Calculated properties

## fluorinated monoclinic HfO2(-111), with 18.3 F per nm², N atom (bonded to 2 N, and to Hf of the surface) of intact adsorbed benzotriazole, coverage 0.76 per nm²
r2SCAN ΔSCF on r2SCAN+rVV10 geometries results
remark: its lab check passed, but had no case like this; the surface is metastable, as it has a lower form; a bond of the surface opens
BE(N 1s) relative to E_vac of the surface prior to adsorption (single-line experimental calibration): 407.99 eV

## amorphous InGaZn4O7 capped with amorphous Al2O3, Al atom (bonded to 3 O at 1.72 to 1.82 Å and 1 N at 1.90 Å; bonded to the added N; 0.6 Å into the amorphous InGaZn4O7 from the interface) at an O vacancy with added N (charge -1; 0.9 Å into the amorphous InGaZn4O7 from the interface) in a stack
HSE06 results
remark: one small model of the interface
ground-state IAO charge of Al: 1.20 e

## α-Al2O3 (R-3c), Ru on Al's site, charge +2, spin 3/2, about C3 symmetry, nucleus: O with 3 Al at 1.91 to 2.08 Å and 1 Ru at 1.96 Å, 1.96 Å from the atom with the most spin, mean of 3 alike
r2SCAN on HSE06 geometries results
oxygen-17 quadrupole coupling constant (QCC): -3.35 MHz
net unpaired spin inside the atomic Voronoi polyhedron: 0.077 electrons

## a-SiO2 surface at a coverage of 4.1 OH/nm², band of the antisymmetric Si-C stretch of CH3 bonded to Si (mixed with the skeletal bend at Si bonded to two C and two O; rock of CH3 bonded to Si; one mode per cell) at the reacting site after the step O-H* + SiMe3(OEt) → O-SiMe2(OEt)* + CH4, cell area 1.5 nm²
rev-vdW-DF2 results
remark: such values missed their lab check in r2SCAN+rVV10; one small patch, and a learned potential made the glass; the product may have lower forms
harmonic frequency: 802 cm^-1